Calculated properties

| formula | system | theory | result |
|---|---|---|---|
| cluster of 2 Au atoms on a single layer of 1T-PtSe<sub>2</sub> | lowest in energy among the heaped or upright isomers | r2SCAN+rVV10 | shortest Au-Au distance within the cluster 2.48 Å; shortest distance to a surface Se atom 2.39 Å; net Bader charge on the cluster -0.19 e; net Hirshfeld spin moment on the cluster 0.0 μB; adhesion energy against the free cluster frozen in this shape (positive if bound) 1.56 eV |
| a 4-atom Au cluster on bare NiAl(110) | lowest heaped or upright form | r2SCAN+rVV10 | shortest Au-Au distance within the cluster 2.69 Å; shortest distance to a surface Ni atom 2.51 Å; net Bader charge on the cluster -2.18 e; net Hirshfeld spin moment on the cluster 0.0 μB; adhesion energy against the free cluster frozen in this shape (positive if bound) 8.93 eV |